Calculated properties

DLPNO-CCSD(T)/CBS//B3LYP-D4 plus ωB97M-V/SMD solvation with no outer waters gives the aqueous equilibrium [Ti(OH)4(H2O)2] + C6H6O3 ⇌ [Ti(C6H5O3)(OH)3(H2O)] + 2 H2O (ligand, in any protonation state: maltolate) (remark: not checked against measurements, and ωB97M-V/SMD's mean absolute error on binding constants is 8.1 log units) a log K at 25 °C of 10.9. HSE06 on r2SCAN geometries gives an O atom (bonded to 2 In and 1 Ga; to 2 In, 1 Ga and 1 Zn without the defect; 2.71 Å from the defect) at an O vacancy holding one H (charge -1; as H on metal; the missing O was bonded to 3 In and 1 Ga; nearest metals Ga at 1.6 Å, In at 2.2 Å, In at 2.4 Å, In at 2.5 Å and Ga at 3.4 Å) in amorphous In-Ga-Zn-O (In:Ga:Zn = 2:1:2) (remark: such values missed their lab check; a learned potential made the glass; it may ionize in a larger cell; metals trap two of the electrons, and in HSE06 such forms are almost never as stable as charge +1; includes a lasting rearrangement of the glass) an oxygen-17 quadrupolar coupling C_Q of 3.92 MHz. HSE06 predicts that hexagonal CaZnSn (space group P63mc, no. 186) (r2SCAN structure) has a ρ₀λ product along a (constant mean free path approximation) of 92.6 ×10⁻¹⁶ Ω m², a ρλ along the c axis at constant λ of 169 ×10⁻¹⁶ Ω m² and a ρλ (constant λ, from direction-averaged σ) of 109 ×10⁻¹⁶ Ω m². PBEsol gives interstitial F at the Σ7 (321)[-111] symmetric tilt grain boundary in CsCl-type NiAl (one solute atom per 0.92 nm²) (remark: not checked against measurements) a Δ(2γ_int) per solute atom in the Rice-Wang model, solute at its most stable site on either fracture surface (negative = embrittling) of -2.67 eV. LDA predicts that wurtzite Al0.67Sc0.33N with B on 16.7% of the cation sites ((0001) film at -1% biaxial strain, one quasi-random Al24Sc16B8N48 cell) (remark: not checked against measurements) has a low-frequency dielectric constant for E ⊥ c, clamped cell of 11.72 and an ε_∥(0) for E ∥ c at fixed strain of 16.80. r2SCAN+rVV10 gives N2O at the mono-H-terminated Si(110) surface, one H per topmost Si (coverage 0.80 per nm², intact) (remark: at best metastable, as a reacted form is lower in r2SCAN+rVV10) a total Bader charge summed over the adsorbate atoms, net of nuclear charge of -0.02 e and a vacuum-level change caused by the adsorbate of -0.02 eV. transition-state theory on rev-vdW-DF2//r2SCAN+rVV10 gives tetrakis(dimethylamido)hafnium adsorbed on a full inhibitor layer of 3-hexyne (bound by hexyne + H* → C6H11*; 2.8 per nm²) on Cu2O(100) slab with 5.6 bridge-bonded OH per nm² (native Cu oxide model) (1.43 nm² cell, gas at 10 Pa) (remark: not checked against measurements; with estimated vibrations) a log10 of the equilibrium fractional coverage by the intact molecule at 250 °C, ignoring reactions of -11.4. scalar-relativistic LDA predicts that the isolated neutral N–Si diatomic system (lowest electronic state found, head-on collision, by centre-of-mass energy) (remark: not checked against measurements) has a minimum internuclear distance at a collision energy of 1 eV of 1.190 Å, a minimum internuclear distance at a collision energy of 3 eV of 1.156 Å, a minimum internuclear distance at a collision energy of 10 eV of 1.070 Å, a minimum internuclear distance at a collision energy of 30 eV of 0.929 Å, a minimum internuclear distance at a collision energy of 100 eV of 0.693 Å and a minimum internuclear distance at a collision energy of 300 eV of 0.4803 Å. r2SCAN gives Ti(i) in 4H-silicon carbide (space group P63mc, no. 186) (net spin 3 μB at charge +1 and 2 μB at charge 0) (remark: the spin is unsure; such barriers missed their lab check, and real ones can be far lower) an E_b (Marcus), electron capture, q = +1 of 0.00 eV. r2SCAN + Boltzmann transport predicts that CaCo2Si2 (space group I4/mmm) (remark: this method missed its lab check) has an electrical resistivity due to phonon scattering at 673 K, current along a of 35.1 μΩ·cm, a c-axis phonon-limited resistivity at 673 K of 21.4 μΩ·cm and a phonon-limited electrical resistivity at 673 K, averaged over directions of 28.9 μΩ·cm. harmonic transition-state theory on RPBE//rev-vdW-DF2 predicts that the reaction W(CH2)(CH3)5* → W(CH3)5* + CH2* on Si-terminated tetragonal WSi2(112) (remark: the surface itself rearranges; the barrier may be far too high, as the path may not begin at the reactant's lowest pose; no saddle, as the path falls straight to the products) has a decadic logarithm of the forward rate coefficient in s⁻¹ at 200 °C of 0.4, a decadic logarithm of the forward rate coefficient in s⁻¹ at 300 °C of 2.2, a decadic logarithm of the forward rate coefficient in s⁻¹ at 400 °C of 3.5 and a log10 k_b (s⁻¹ per site, unit coverages) at 300 °C of 5.4. LAK on r2SCAN geometries gives a Ga atom (bonded to 4 O at 1.81 to 1.88 Å) in amorphous In-Ga-Zn oxide (In:Ga:Zn = 1:2:1) (defect-free, quenched sample 2) (remark: such values missed their lab check; a learned potential made the glass) a ⁷¹Ga quadrupolar coupling constant C_Q of 17.3 MHz. scalar-relativistic LDA gives the isolated neutral Ag–Os diatomic system (lowest electronic state found, head-on collision, by centre-of-mass energy) (remark: not checked against measurements; lacks spin-orbit coupling, which matters here) a minimum internuclear distance at a collision energy of 1 eV of 1.954 Å, a minimum internuclear distance at a collision energy of 3 eV of 1.863 Å, a minimum internuclear distance at a collision energy of 10 eV of 1.679 Å, a minimum internuclear distance at a collision energy of 30 eV of 1.458 Å and a minimum internuclear distance at a collision energy of 100 eV of 1.199 Å. HSE06 gives the Va(O)–Mg(Hf) pair in monoclinic hafnium oxide (space group P21/c, no. 14) (charge +1, spin 1/2, on the O site with 3 Hf at a mean 2.08 Å, about C1 symmetry, nucleus: Mg with 6 O at 2.07 to 2.18 Å, part of the defect, 2.18 Å from the atom with the most spin) (remark: this charge is never the stable one) an e²qQ/h for ²⁵Mg of -8.59 MHz, an EFG asymmetry parameter η of 0.74, a N↑ − N↓ in the atom's Voronoi cell of -0.003 electrons, a N_s↑ − N_s↓ in the atom's PAW sphere of -0.001 electrons and a net p-electron spin within the atom's projector augmented-wave sphere of -0.001 electrons. r2SCAN predicts that a Zn atom (bonded to 4 O; 3.24 Å from the defect) at interstitial H (charge +1; as a hydroxyl; nearest metals In at 2.6 Å, Ga at 2.6 Å, In at 2.8 Å, In at 3.1 Å and In at 3.1 Å) in amorphous In-Ga-Zn-O (In:Ga:Zn = 3:2:1) (remark: such values missed their lab check; a learned potential made the glass; includes a lasting rearrangement of the glass) has a ⁶⁷Zn NMR quadrupolar coupling parameter C_Q of 18.0 MHz and an EFG asymmetry parameter η of 0.56. CCSD(T)//ωB97X-D3(BJ) predicts that the gas-phase dissociative ionization e⁻ + HfCl3(NHMe) → HfCl2(NHMe) + Cl⁺ + 2 e⁻ (remark: not checked against measurements) has a thermochemical threshold at 0 K of 18.17 eV.